Task: estimate the r2SCAN+rVV10 shifted to the HSE06 gap result for KNaAuP in P21/m.
Answer: linear absorption coefficient (direct transitions, 589 nm) 24 per μm and ideal solar conversion efficiency of a 0.5 micron thick PV cell without phonon-assisted absorption 23.3 %

Q: What does r2SCAN+U give for Mn3CrP6Te2O24 in P1?
A: The calculated E_g (direct) is 1.30 eV.

Q: What does r2SCAN+rVV10 give for Fd-3m YIr2(111) on P63/mmc PdTe(0001) (remark: the work of separation and contact potential missed their lab checks)?
A: The work function difference (YIr2 minus PdTe) is -0.87 eV.

Q: What does r2SCAN + spin-orbit coupling give for free holes in rhombohedral SnSb2Te4 in R-3m (remark: The undoped crystal's own electrons and holes change the coefficient by 10 μV/K or more up to 10¹⁸ per cm³ at 300 K, up to 10¹⁹ at 600 K and up to 10²⁰ at 900 K, and the second set's often at heavier doping and lower temperature too. Those values hang on the gap, and on giving electrons and holes the same relaxation time. r2SCAN usually makes a gap too narrow. HSE06 gives these bands a gap of 0.12 eV)?
A: The thermopower S with 1e+18 carriers/cm³ at 900 K is 84 μV/K, the thermopower S with 1e+19 carriers/cm³ at 900 K is 126 μV/K, the thermopower S with 1e+20 carriers/cm³ at 900 K is 222 μV/K and the thermopower S with 1e+21 carriers/cm³ at 900 K is 99 μV/K.

Q: What does r2SCAN + spin-orbit coupling give for orthorhombic VCrNiPt in Pmmm?
A: The Ni orbital moment for magnetization along the a axis is 0.007 μ_B and the orbital moment of Cr for c-axis magnetisation is -0.001 μ_B.

Task: estimate the r2SCAN + spin-orbit coupling result for VCoNi2 in P4/mmm.
Answer: orbital moment of Co for c-axis magnetisation 0.040 μ_B

Task: estimate the r2SCAN meta-GGA result for tetragonal YAuO in P4/nmm.
Answer: V_zz(Au) 15.3 ×10²¹ V/m², η_Q(Au) 0.00, absolute value of the nuclear quadrupole coupling constant of gold 203 MHz and highest NQR transition frequency for Au 101 MHz

Task: estimate the r2SCAN+rVV10 result for orthorhombic NaAuThSe3 in Cmcm.
Answer: absolute value of the nuclear quadrupole coupling constant of gold 123 MHz and highest NQR transition frequency for Au 65.5 MHz

Task: estimate the HSE06 hybrid DFT result for tetragonal NaPuWMoO8 in I-4.
Answer: calculated E_g (direct) 2.70 eV

Task: estimate the r2SCAN with HSE06 band edges result for the B interstitial (B_i) in rutile tin dioxide in P42/mnm (remark: further charges may be stable).
Answer: trap level E_t − E_v (+/2+) 2.74 eV and trap level E_t − E_v (0/+) 2.81 eV

Q: What does r2SCAN + spin-orbit coupling give for orthorhombic TiTa14Cr in Cmmm?
A: The magnetocrystalline anisotropy K is 0.43 MJ/m³ and the magnetocrystalline energy is 0.76 meV per magnetic atom.

Task: estimate the r2SCAN meta-GGA result for the 197Au Mössbauer spectrum of Sr2AuIn6 in P-3m1.
Answer: quadrupole splitting ΔE_Q of Au -0.38 mm/s, V_zz(Au) -3.61 ×10²¹ V/m² and η_Q(Au) 0.00

Task: estimate the r2SCAN meta-GGA result for tetragonal Sr2NbO4 in I4/mmm.
Answer: minimum spin-wave velocity 19 km s⁻¹

Task: estimate the HSE06 + spin-orbit coupling result for SrAgScTe3 in P21/m.
Answer: intrinsic thermopower along the most conductive direction at 600 K 19 μV/K

Q: What does r2SCAN with HSE06 band edges give for a Si atom occupying a vanadium lattice site (Si_V) in tetragonal aluminum vanadate (AlVO4) in I-4 (in the growth that favours it most) (remark: further charges may be stable)?
A: The formation energy with the Fermi level at midgap is 1.57 eV.

Task: estimate the r2SCAN + spin-orbit coupling result for monoclinic strontium yttrium ruthenate (Sr2YRuO6) in P21/c.
Answer: μ_orb of Ru (spins ∥ [1 0 0.64]) -0.016 μ_B and μ_orb of Ru (spins ∥ b) -0.017 μ_B

Q: What does r2SCAN meta-GGA give for orthorhombic TaCoAu in Cmcm?
A: The V_zz(Au) is -15.5 ×10²¹ V/m², the η_Q(Au) is 0.21, the absolute value of the nuclear quadrupole coupling constant of gold is 205 MHz and the highest NQR transition frequency for Au is 103 MHz.

Q: What does r2SCAN+rVV10 give for orthorhombic Cs2OsCl2F4 in Fmmm?
A: The absolute value of the nuclear quadrupole coupling constant of osmium is 676 MHz and the highest NQR transition frequency for Os is 338 MHz.

Task: estimate the r2SCAN meta-GGA result for trigonal CaScOsO6 in P-31c.
Answer: V_zz(Os) 7.93 ×10²¹ V/m², η_Q(Os) 0.00, absolute value of the nuclear quadrupole coupling constant of osmium 165 MHz and highest NQR transition frequency for Os 82.4 MHz

Q: What does r2SCAN + spin-orbit coupling give for tetragonal Ti6NiCu in I4/mmm?
A: The μ_orb of Ni (spins ∥ [0 1 −0.07]) is 0.031 μ_B.

Q: What does r2SCAN meta-GGA give for tetragonal La5Ir4Sn10 in P4/mbm?
A: The V_zz(Ir) is 8.20 ×10²¹ V/m², the η_Q(Ir) is 0.94, the absolute value of the nuclear quadrupole coupling constant of iridium is 162 MHz and the highest NQR transition frequency for Ir is 92.1 MHz.

Task: estimate the r2SCAN meta-GGA result for tetragonal La2Rh3IrAs4 in P-4m2.
Answer: η_Q(La) 0.05, V_zz(Ir) -15.9 ×10²¹ V/m² and η_Q(Ir) 0.00

Task: estimate the r2SCAN meta-GGA result for Ba2PtIrO6 in C2/m.
Answer: net magnetization 0.00 μB/atom

Task: estimate the r2SCAN + spin-orbit coupling result for NbNi6Zn in P4/mmm.
Answer: magnetocrystalline anisotropy K 0.062 MJ/m³ and magnetocrystalline energy 0.036 meV per magnetic atom

Q: What does r2SCAN + spin-orbit coupling give for n-type carriers in orthorhombic SrIrIn4 in Pmma (remark: The undoped crystal's own electrons and holes change the coefficient by 10 μV/K or more up to 10²¹ per cm³ at 300 K, up to 10²¹ at 600 K and up to 10²¹ at 900 K, and the second set's often at heavier doping and lower temperature too. Those values, of which some even have their sign reversed, hang on the overlap, and on giving electrons and holes the same relaxation time)?
A: The thermopower S with 1e+18 carriers/cm³ at room temperature is 2 μV/K and the thermopower S with 1e+19 carriers/cm³ at room temperature is 2 μV/K.

Task: estimate the r2SCAN + spin-orbit coupling result for Co3Ni in P-6m2.
Answer: magnetocrystalline anisotropy K 0.26 MJ/m³, magnetocrystalline energy 0.017 meV per magnetic atom, μ₀H_K 0.38 T, hardness parameter κ 0.34 and theoretical limit of the magnetic energy product (BH)_max 393 kJ/m³

Task: estimate the r2SCAN+rVV10 result for recoil-free γ-ray resonance absorption by gold-197 in triclinic PdAu2F6 in P-1.
Answer: quadrupole splitting ΔE_Q of Au -2.10 mm/s, V_zz(Au) -19.1 ×10²¹ V/m² and η_Q(Au) 0.46

Q: What does r2SCAN meta-GGA give for orthorhombic Fe3Ir in Pmmn?
A: The V_zz(Ir) is 7.02 ×10²¹ V/m², the η_Q(Ir) is 0.76, the absolute value of the nuclear quadrupole coupling constant of iridium is 138 MHz and the highest NQR transition frequency for Ir is 75.5 MHz.

Task: estimate the DD-RSH-CAM result for a C atom occupying a N lattice site (C_N) in orthorhombic Mg8B5N10I in Imma (site 16j at 0.14 0.12 0.1).
Answer: trap level E_t − E_v (0/+) 1.51 eV and trap depth E_c − E_t (0/+) 3.86 eV

Q: What does r2SCAN+rVV10 give for trigonal BSeF in P3m1 (at 300 K)?
A: The lattice thermal conductivity along the a axis within a single 100 nm grain is 13 W m⁻¹ K⁻¹, the grain-interior phonon thermal conductivity parallel to b at 100 nm grain size is 13 W m⁻¹ K⁻¹ and the lattice thermal conductivity along the c axis within a single 100 nm grain is 1.2 W m⁻¹ K⁻¹.

Q: What does r2SCAN meta-GGA give for the 193Ir Mössbauer spectrum of SrIrIn3 in Pnma?
A: The quadrupole splitting ΔE_Q of Ir is 0.62 mm/s, the V_zz(Ir) is 3.50 ×10²¹ V/m² and the η_Q(Ir) is 0.98.

Q: What does r2SCAN meta-GGA give for Pt2GaSi in Pmmn?
A: The η_Q(Si) is 0.18.